At the TASK level, N substituting for C close to the interface of SiO2 with the polar 4H-SiC surfaces (3.9 Å into the 4H-SiC from interface 1, the Si face, (0001), of 4H-SiC against SiO2) (remark: one site in one model; the same calculation in HSE06 missed its lab check) shows a Fermi level above the 4H-SiC VBM at which charge states +1 and -1 have equal formation energy of 2.88 eV.